r²SCAN predicts that a (103)-oriented surface of tetragonal GeTe₄Zn₂ (space group I4̄, #82) has a specific surface energy of 0.39 J/m².

r2SCAN+rVV10, against HSE06's band edges predicts that P on S's site in Ag2S3 (space group Fdd2) has a deepest defect level measured from the nearest band edge of 0.43 eV, a donor level below the CBM of 1.55 eV and an acceptor transition level of the dopant relative to the valence-band maximum of 0.43 eV.

r2SCAN+rVV10 gives triclinic H₄KN₆NaO₁₈ (space group P1, #1) a bulk modulus B0 of 14 GPa.

r²SCAN predicts that monoclinic Cu₄NiZn (space group C2, #5) has a net magnetic moment μ of 0.00 μ_B/atom.